Calculations on rhombohedral SnGeSTe (R3m) ((0001)-plane biaxial strain: -3.6%, cell clamped out of plane) with DFT (PBEsol) (remark: doubtful) yield an energy relative to the unstrained cell of 27.88 meV/atom. Calculations on breathing pyrochlore CuGaCr4S8 (+2% [111] uniaxial strain, lateral dimensions fixed) with MACE-MPA-0 (machine-learned potential) yield an energy relative to the unstrained cell of 3.117 meV/atom and a uniaxial stress, positive in tension of 2.784 GPa. Calculations on orthorhombic HfZrTi2O8 (Imm2) (biaxially strained by +0.8% in the (001) plane) with MACE-MPA-0 (machine-learned potential) yield an energy relative to the unstrained cell of 1.456 meV/atom and a mean in-plane stress, positive in tension of 2.426 GPa. Calculations on a two-dimensional crystal of Hg6Si2O7 (uniaxially strained by +2.4% along a shortest lattice vector, transverse dimensions unchanged) with DFT (PBE) yield an energy relative to the unstrained cell of 1.282 meV/atom and a uniaxial stress, positive in tension of 0.597 N/m. With DFT (PBE), we obtain for tetragonal Ba3Y2S6 (I4/mmm) (shear strain of +3.38% between the [100] and [001] directions) an energy relative to the unstrained cell of 1.172 meV/atom and a shear stress of 0.370 GPa. Calculations on cubic Na2PtH6 (Fm-3m) (biaxially strained by +3% in the (001) plane) with PET-OMat-S+D3(BJ) (machine-learned potential) yield an energy relative to the unstrained cell of 2.866 meV/atom and a mean in-plane stress, positive in tension of 1.444 GPa. Calculations on Sc3Y2Al3N8 (Cm) (-0.8% biaxial strain in the (010) plane) with PET-OMat-S+D3(BJ) (machine-learned potential) yield an energy relative to the unstrained cell of 1.517 meV/atom and a mean in-plane stress, positive in tension of -2.781 GPa. Calculations on monoclinic Ge2STe (Pm) (biaxially strained by +0.8% in the (001) plane) with DFT (PBE) yield an energy relative to the unstrained cell of 0.628 meV/atom and a mean in-plane stress, positive in tension of 0.642 GPa. With MACE-MPA-0 (machine-learned potential), we obtain for HfTaC2 (R-3m) (-0.5% biaxial strain in the (0001) plane) an energy relative to the unstrained cell of 1.247 meV/atom and a mean in-plane stress, positive in tension of -3.416 GPa. Calculations on TiAsCl (P3m1) (+1% biaxial strain in the (0001) plane) with PBE+D3(BJ) yield an energy relative to the unstrained cell of 1.282 meV/atom and a mean in-plane stress, positive in tension of 1.196 GPa. With DFT-LDA, we obtain for trigonal GeSi3 (P3m1) (biaxially strained by +1% in the (10-10) plane) an energy relative to the unstrained cell of 2.656 meV/atom and a mean in-plane stress, positive in tension of 2.086 GPa. Calculations on Co3Ni2Si10 (C2/m) (+1% uniaxial strain along [001]) with PET-OMat-S (machine-learned potential) yield an energy relative to the unstrained cell of 0.631 meV/atom and a uniaxial stress, positive in tension of 1.568 GPa. With CHGNet 0.3.0 (machine-learned potential), we obtain for tetragonal TbRhSi3 (I4mm) (biaxially strained by -0.75% in the (001) plane) an energy relative to the unstrained cell of 0.148 meV/atom and a mean in-plane stress, positive in tension of -0.098 GPa. With rigid-ion Morse (force field), we obtain for cubic titanium orthosilicate (TiSiO4) (F-43m) (biaxially strained by -1.5% in the (001) plane) an energy relative to the unstrained cell of 2.570 meV/atom and a mean in-plane stress, positive in tension of -1.385 GPa. Calculations on Al2PSb (P3m1) (-2% uniaxial strain along [11-20]) with CHGNet 0.3.0 (machine-learned potential) yield an energy relative to the unstrained cell of 1.247 meV/atom and a uniaxial stress, positive in tension of -0.769 GPa. Calculations on monoclinic HfPtS4 (P2/m) ((100)-plane biaxial strain: +2.4%, cell clamped out of plane) with PBE+D3(BJ) yield an energy relative to the unstrained cell of 10.84 meV/atom and a mean in-plane stress, positive in tension of 3.620 GPa. Calculations on NaCl-type caesium fluoride (biaxially strained by +3% in the (001) plane) with DFT (PBEsol) yield an energy relative to the unstrained cell of 6.406 meV/atom and a mean in-plane stress, positive in tension of 1.358 GPa. Calculations on tetragonal zinc(II) oxide (ZnO) (P4/mmm) (biaxially strained by +1.2% in the (001) plane) with rVV10 yield an energy relative to the unstrained cell of 5.972 meV/atom and a mean in-plane stress, positive in tension of 5.379 GPa. Calculations on rhombohedral AgCrSeTe (R3m) (biaxially strained by -1.5% in the (0001) plane) with MACE-MPA-0 (machine-learned potential) yield an energy relative to the unstrained cell of 2.274 meV/atom and a mean in-plane stress, positive in tension of -0.814 GPa. With MACE-MPA-0+D3(BJ) (machine-learned potential), we obtain for orthorhombic Ca3Mn2O7 (Cmcm) (-3.6% [001] uniaxial strain, lateral dimensions fixed) an energy relative to the unstrained cell of 11.81 meV/atom and a uniaxial stress, positive in tension of -9.767 GPa. With CHGNet 0.3.0+D3(BJ) (machine-learned potential), we obtain for monoclinic GaAlO3 (C2/m) (+1.6% uniaxial strain along [100]) an energy relative to the unstrained cell of 0.834 meV/atom and a uniaxial stress, positive in tension of 1.700 GPa. Calculations on trigonal titania (TiO2) (P3_121) (+1.5% strain applied along the [0001] axis) with revPBE (remark: doubtful: it includes the strain energy of another functional's geometry) yield an energy relative to the unstrained cell of 0.103 meV/atom. With PET-OMAD-S (machine-learned potential), we obtain for monoclinic Hf2VC3 (C2/m) (-2% strain applied along the [010] axis) an energy relative to the unstrained cell of 5.999 meV/atom and a uniaxial stress, positive in tension of -8.777 GPa. Calculations on tetragonal Mg2SnSiN4 (I-4) (-0.75% strain applied along the [100] axis) with DFT-LDA yield an energy relative to the unstrained cell of 0.299 meV/atom and a uniaxial stress, positive in tension of -0.988 GPa. Calculations on orthorhombic Ca2AgSn (Amm2) (-2.4% [001] uniaxial strain, lateral dimensions fixed) with DFT (PBEsol) (remark: doubtful) yield an energy relative to the unstrained cell of 4.525 meV/atom. Calculations on Ca2PbF6 (P-3m1) (+0.5% biaxial strain in the (11-20) plane) with DFT (PBE) yield an energy relative to the unstrained cell of 0.237 meV/atom and a mean in-plane stress, positive in tension of 0.517 GPa. With r2SCAN meta-GGA, we obtain for tetragonal Sr3HfTi2O9 (P4/mmm) (biaxially strained by -0.5% in the (100) plane) an energy relative to the unstrained cell of 0.912 meV/atom and a mean in-plane stress, positive in tension of -2.078 GPa. With PBEsol+U, we obtain for orthorhombic MgZnSeTe (Pmm2) (biaxially strained by +1.5% in the (001) plane) an energy relative to the unstrained cell of 1.849 meV/atom and a mean in-plane stress, positive in tension of 0.755 GPa. With PET-OMat-S (machine-learned potential), we obtain for orthorhombic Ta3Nb3Sn2 (Pmm2) (-2% strain applied along the [100] axis) an energy relative to the unstrained cell of 3.791 meV/atom and a uniaxial stress, positive in tension of -3.694 GPa. Calculations on orthorhombic dicobalt germanide (Co2Ge) (Pnma) (-0.75% strain applied along the [100] axis) with PET-OMat-S (machine-learned potential) yield an energy relative to the unstrained cell of 0.446 meV/atom and a uniaxial stress, positive in tension of -1.658 GPa. With PET-MAD-S 1.6 (machine-learned potential), we obtain for cuprite-type argentous oxide (+1.5% strain applied along the [110] axis) an energy relative to the unstrained cell of -0.162 meV/atom and a uniaxial stress, positive in tension of -0.112 GPa. With SevenNet-l3i5 (machine-learned potential), we obtain for Ge4S3Se5 (C2) (-1% biaxial strain in the (001) plane) an energy relative to the unstrained cell of 0.725 meV/atom and a mean in-plane stress, positive in tension of -0.419 GPa.